VLiPO$_{5}$ (space group No. 39) by HSE03 -> calculated band gap 3.21 eV